Calculated properties

| crystal | symmetry | case | theory | remark | result |
|---|---|---|---|---|---|
| ZnInGaO4 (indium gallium zinc oxide) | R3m | Ir-for-In substitution, charge-neutral defect, ordered configuration, averaged over crystal directions | PBEsol (partly with r2SCAN force constants) + T-matrix and Boltzmann transport | the same calculation in r2SCAN missed its lab check; the real, disordered material conducts heat much less well | phonon thermal conductivity at 300 K and a defect density of 1 × 10¹⁷ cm⁻³ 22.7 W/(m K); lattice thermal conductivity (LTC) with 1 × 10^18 defects/cm^3 at T = 300 K 22.7 W/(m K); lattice heat conductivity for 1 × 10¹⁹ defects per cubic centimeter at 300 K 22.6 W/(m K); 300 K lattice thermal conductivity at a defect density of 1E20 cm-3 21.5 W/(m K); lattice thermal conductivity (LTC) with 1 × 10^21 defects/cm^3 at T = 300 K 16.0 W/(m K) |
| ordered Hf0.5Zr0.5O2 | Pc | Pt-for-Hf substitution, polar orthorhombic phase, Hf and Zr in alternate (001) planes, charge -1, spin 1/2, about C1 symmetry, nucleus: O with 2 Zr at 2.06 to 2.16 Å and 1 Hf at 2.10 Å, 2.63 Å from the atom with the most spin | HSE06 | - | ¹⁷O isotropic hyperfine coupling constant -25.6 MHz; anisotropic ¹⁷O hyperfine coupling constant b (A∥ = a + 2b) -6.78 MHz; ¹⁷O quadrupolar coupling constant C_Q -1.56 MHz; quadrupolar asymmetry parameter η_Q 0.83; atomic spin population (Voronoi partitioning) 0.046 electrons; PAW-sphere s spin population of the atom 0.003 electrons |
| Pb2ZrTiO6 (PZT 50/50) | R3m | Co-for-Ti substitution | r2SCAN with HSE06 band edges | such peaks were too low in GaN; this method missed its lab check on levels | PL band maximum ħω_max for radiative capture of a CBM electron in charge state 0 2.38 eV |
| amorphous InZnO_x (In/Zn = 1/1) | - | Zn atom (bonded to 4 O at 1.86 to 2.22 Å), melt-quench model no. 6, without defects | LAK on r2SCAN geometries | such values missed their lab check; a learned potential made the glass | C_Q (e²qQ/h) of ⁶⁷Zn 35.3 MHz |
| β-Si3N4 | P63/m | C on Si's site next to C on Si's site, net spin 1 μB at charge -1 and 0 μB at charge -2, in a metastable form at charge -2 | r2SCAN | one charge is never the lowest (negative U); this method missed its lab check | charge-state transition level (-/2-) referenced to the VBM 3.92 eV; charge-state transition level (-/2-) under the CBM 1.07 eV |
| a regular Si atom (as a self-trapping site) near the interface of HfO2/SiO2 on Si(001) | - | 2.5 Å into the amorphous SiO2 from interface 4, the lower (001) face of Si against SiO2, at a site bonded to 4 O | HSE06 | one site in one model | net spin polarization N↑ − N↓ in charge state 0 0.00 Bohr magnetons |
| single B atom adsorbed on Al(111) | - | - | PBEsol | not checked against measurements; the adatom is metastable, as it's lower once it enters or rearranges the surface | E_ad, free-atom reference (negative for exothermic adsorption) -5.059 eV |
| gaseous AlH2(OEt) | - | name: ethoxodihydridoaluminium | G0W0@ωB97X-D3(BJ)//ωB97X-D3(BJ) | - | binding energy of occupied level 1, counted from the highest, with levels of like energy grouped 10.8 eV |
| silicon-doped Zn2SnO4 (P4122) (Si on 6.25% of Sn sites, 7.7 × 10²⁰ Si atoms per cm³) | - | periodic dopants in the neutral charge state, lattice vectors of the r2SCAN-relaxed undoped host, spin-orbit effects omitted | TASK on r2SCAN geometries | the same calculation in HSE06 missed its lab check; other states lie between the host-like edges | theoretical change in the gap between the host-like VBM and CBM on doping 0.007 eV |
| amorphous In-Ga-Zn-O (In:Ga:Zn = 2:3:1) | - | O atom (bonded to 2 Ga and 1 Zn; 2.60 Å from the defect) at interstitial H (charge -1; as H on metal; nearest metals Ga at 1.6 Å, Ga at 2.3 Å, Ga at 2.5 Å, Ga at 2.7 Å and Ga at 3.0 Å) | LAK on r2SCAN geometries | such values missed their lab check; a learned potential made the glass; usually not the lowest form at this charge | ¹⁷O quadrupolar coupling constant C_Q 4.34 MHz |
| diamond-cubic germanium | Fd-3m | N at a substitutional site adjacent to a vacancy, ground-state configuration in each charge state | DD-r2SCAN | the spin is unsure | charge-state transition level (0/-) referenced to the VBM 0.12 eV; pressure coefficient of ε(0/-1) − E_V 0 meV/GPa; d(E_C − E_T)/dp, 0/-1 level 48 meV/GPa |
| monolayer TaOBrI of NbOI2 type, Br-top and I-bottom | - | nonpolar reference, fully relaxed | r2SCAN+rVV10 | not checked against measurements; it has no polar well | ΔE relative to the polar phase 0.0 meV per 8-atom cell |
| monoclinic zirconia | - | La-for-Zr substitution adjacent to a N-for-O substitution, ground-state configuration in each charge state | HSE06 | the supercell may bias an open shell's anisotropy; not checked against measurements | ΔE^f (q = +3, E_F = E_v, hydrostatic, ΔV/V_0 = -1.5%) 367 meV; ΔE^f (q = +3, E_F = E_v, hydrostatic, ΔV/V_0 = +1.5%) -393 meV; formation enthalpy change of the defect in charge state +3 with -2% equibiaxial strain in the (001) plane, Fermi energy at the valence-band edge 232 meV; formation enthalpy change of the defect in charge state +3 with +2% equibiaxial strain in the (001) plane, Fermi energy at the valence-band edge -547 meV; change in defect formation energy at -1% strain under uniaxial stress along [100], charge state +3, Fermi level at the VBM 115 meV; change in defect formation energy at +1% strain under uniaxial stress along [100], charge state +3, Fermi level at the VBM -127 meV |
| clean InP(110) | - | surface In atom (bonded to 3 P, and to In of the adsorbate; level with the adsorbate-free surface's top heavy atom) beside reacted InMe3 (split into C2H6In (on In and P) and CH3 (on P)), surface coverage 0.68 nm⁻² | r2SCAN ΔSCF on r2SCAN+rVV10 geometries | its lab check passed, but had no case like this; other products may be lower | ΔBE(In 3d5/2) vs. the substrate peak -0.55 eV; initial-state In 3d5/2 chemical shift referenced to the substrate signal -0.65 eV; core-hole screening contribution to the In 3d5/2 BE shift relative to the substrate signal 0.10 eV |
| Y-doped tetragonal HfO2 (P42/nmc, 12.5% cation substitution, 3.12% of O sites vacant for charge compensation) with dopants sequentially filling adjacent cation planes perpendicular to the b axis of the polar phase | - | relaxed lattice, Hf28Y4O62 simulation cell | r2SCAN+rVV10 | the tetragonal cell is distorted, and is tetragonal only on average | ρ 9.832 g/cm³; effective polar vibrational mode frequency 267 cm-1 |
| Ni3Si (trinickel silicide) | Pm-3m | Mn diffusion via vacancies, substitutional on the Ni site, paired with V_Ni | optB86b-vdW on r2SCAN geometries | the same calculation in r2SCAN missed its lab check; an upper bound | extrinsic diffusion activation energy (fixed vacancy concentration) 0.98 eV |
| diamond cubic silicon | - | N at a substitutional site adjacent to the Ni interstitial, net magnetization 1 μB (q = 0), 0 μB (q = -1) | r2SCAN | such values missed their lab check | luminescence band width at 0 K for capture of an electron by the defect with charge 0 0.11 eV; emission linewidth at 0 K for hole capture by the -1 charge state 0.09 eV |
| hydroxylated (101) face of α-cristobalite SiO2 with 4.9 OH nm⁻² present as single silanols | - | band of the O-H stretch of weakly hydrogen-bonded OH bonded to Si (the lower in wavenumber of 2 such; 2 modes per cell) at the reacting site before the step O-H* + HfCp2Me2 → O-Hf(C5H5)2Me* + CH4, 1.6 nm² surface cell | rev-vdW-DF2 | - | mean internuclear distance r of the bonds taking part in the stretch 0.981 Å |
| interstitial C near the interface of Al2O3 on 4H-SiC(0001) | - | 4.4 Å into the 4H-SiC from interface 1, the Si face, (0001), of 4H-SiC against Al2O3, bonded to 1 C + 2 Si at charge +2, bonded to 1 C + 3 Si at charge -2 | HSE06 | one site in one model; this method missed its lab check | vertical +1 → 0 trap level referenced to the VBM of 4H-SiC 2.23 eV; relaxation energy after the vertical transition from charge +1 to 0 0.61 eV; vertical 0 → +1 trap level referenced to the VBM of 4H-SiC 1.09 eV; relaxation energy after the vertical transition from charge 0 to +1 0.52 eV; 1D configuration coordinate offset ΔQ, charge states +1/0 1.6 amu^½ Å |
| gas-phase ligand exchange between SiHCl3 and SnCl4 to form SiCl4 and SnHCl3 | - | - | PW6B95-D3(BJ)//ωB97X-D3(BJ) | not checked against measurements | 298 K reaction enthalpy -17.0 kJ/mol |
| hexagonal gallium nitride | - | Sc-for-Ga substitution adjacent to the Be interstitial, charge +2, Cs symmetry, local vibrational mode: the 6th highest of 7, in a phonon gap | r2SCAN | - | KE(defect Be)/KE(mode) 0.27; modal KE fraction (N neighbour, 1.63 Å from defect Be) 0.21; modal KE fraction (N neighbour, 1.68 Å from defect Be) 0.14; modal KE fraction (N neighbour, 1.67 Å from defect Be) 0.12; kinetic energy fraction of the mode localized on a Ga neighbor at 2.24 Å from the defect Be 0.08; angle between the c axis and the displacement of the defect Be atom 27 ° |
| C on O's site with added H near the interface of amorphous HfO2 on amorphous InGaZnO4 | - | 1.0 Å into the amorphous InGaZnO4 from interface 2 | HSE06 | one site in one model; the glass itself may hold the carrier; the passivant doesn't stay bonded at the defect; includes a wider rearrangement of the stack; an unsure charge correction; this method missed its lab check | (+7/+5) charge transition level above the a-InGaZnO4 VBM 2.32 eV |
| bare monoclinic HfO2(001) | - | N atom (in C4H13N2Si; bonded to 2 C and Si) of reacted SiH(NMe2)3 (split into C4H13N2Si (on Hf and O) and C2H6N (on Hf)), coverage 0.95 per nm² | HSE06 ΔSCF on r2SCAN+rVV10 geometries | its lab check passed, but had no case like this; the surface is metastable, as it has a lower form; other products may be lower | E_B(N 1s) (adsorbate-free surface E_vac = 0, calibrated to one experimental line) 404.06 eV |
| Zn on Si's site near the interface of pseudomorphic Si0.75Ge0.25 on Si(001) | - | 2.0 Å deep in Si0.75Ge0.25, measured from interface 1, 4-fold coordinated by Si | HISS | one site in one model; the same calculation in HSE06 missed its lab check | effective correlation energy U (negative for negative-U behavior), charge state -1 0.46 eV |
| reaction C2* → 2 C* on Al/Cu-terminated η2-CuAl(001) (axes b < c < a) | - | - | rev-vdW-DF2 | this method missed its lab check; the surface itself rearranges | E_a from the adsorbed reactant 2.57 eV |
| amorphous InZnO_x (In/Zn = 2/1) | - | O atom (bonded to 3 In and 1 Zn; 3.72 Å from the defect) at interstitial H (charge +1; as a hydroxyl; nearest metals Zn at 2.4 Å, In at 2.5 Å, Zn at 2.5 Å, In at 2.9 Å and Zn at 3.1 Å) | r2SCAN | such values missed their lab check; a learned potential made the glass | ¹⁷O quadrupolar coupling constant C_Q -1.97 MHz; η_Q 0.70 |
| the reaction CH3CH2I* → CH3CHI* + H* on Ru(0001) precovered with 0.6 cymene per nm² | - | 1.59 nm² cell, cymene: p-cymene | optB88-vdW//rev-vdW-DF2 | the same calculation in rev-vdW-DF2 missed its lab check on clean surfaces' barriers; only an estimate, as no saddle converged; the clean surface's cell may differ in width; the clean surface's value is doubtful; further bonds break past the saddle; the top lies below the separated reactants or products | transition-state destabilisation relative to the clean surface, both energies referenced to the gas (positive = less stable) 0.33 eV |
| IrSi (iridium monosilicide) | Pnma | one S atom captured by the Si monovacancy, sulfur with 6 Ir and 2 Si in its coordination shell | r2SCAN+rVV10 on rescaled r2SCAN geometries | not checked against measurements | E_b of interstitial S to the vacancy (no ZPE, E_b > 0 for attraction) 4.70 eV; zero-point-corrected vacancy binding energy E_bind of interstitial S (ZPE from r2SCAN, positive when binding is favorable) 4.73 eV |
| amorphous InGaO_x (In/Ga = 1/2) | - | O atom (bonded to 1 In and 2 Ga; 3.98 Å from the defect) at interstitial H (charge +1; as a hydroxyl; nearest metals Ga at 2.6 Å, Ga at 2.6 Å, Ga at 2.7 Å, Ga at 3.1 Å and In at 3.3 Å) | r2SCAN | such values missed their lab check; a learned potential made the glass; includes a lasting rearrangement of the glass | ¹⁷O quadrupolar coupling constant C_Q 3.34 MHz; η_Q 0.81 |
| Ru occupying a Ni site at the coincidence-site-lattice Σ5 (210)[001] symmetric tilt boundary in fluorite NiSi2 | - | solute coverage of one atom per 1.30 nm² | RPBE | not checked against measurements; the cut leaves faces that lie above the crystal's plain ones | Rice-Wang change in work of separation per solute atom, solute at its most stable site on either fracture surface (negative if embrittling) 0.55 eV |
| Y at the coincidence boundary between Cu (111) and Ru (0001) | - | one solute atom per 0.72 nm², with Ru strained -2.7% and -2.7% to fit a 13:12 surface-cell match at 16.1° rotation | r2SCAN | this method missed its lab check; an idealized interface, with no sites tried inside the Ru; the conductor would break within itself first | Rice-Wang change in cleavage work per impurity atom (negative when embrittling), impurity left on the Cu side of the cleaved interface -0.83 eV; change in work of separation per unit area (solute on the Cu fracture surface) -0.18 J m-2 |
| bare AlN(10-10) | - | F atom (bonded to C; one of 4 alike) of intact adsorbed hexafluoroacetylacetone (enol), coverage 1.08 per nm² | HSE06 ΔSCF on r2SCAN+rVV10 geometries | not checked against measurements; at best metastable, as a reacted form is lower | core-level F 1s binding-energy shift (relative to F bonded to C in gaseous Hhfac, a weighted mean over 5 such atoms) -0.47 eV |